Calculated properties

Crystal & Symmetry & System & Method & Remark & Isotropic ⁶⁹Ga hyperfine coupling a [MHz] & Axial ⁶⁹Ga hyperfine coupling b (A∥ = a + 2b) [MHz] \\
\hline
wurtzite gallium nitride & No. 186 & P-vacancy pair (P$_\text{N}$–V$_\text{N}$), charge 0, spin 1/2, about Cs symmetry, nucleus: Ga with 3 N at 1.94 to 1.99 Å, with the most spin, mean of 2 alike & DD-PBE0 on HSE06 geometries & the isotropic part lacks core polarization & 741 & 35.6 \\